formula	space group	method	E_f [eV/atom]	measured
beryllium iodide	Fdd2	r2SCAN meta-GGA	-0.66	BeI2 (phase not stated): formation enthalpy = -189 kJ/mol, or -0.653 eV/atom (298 K)
Zn2BeNb4Ti	I4/mcm	GGA-PBEsol	-0.07	-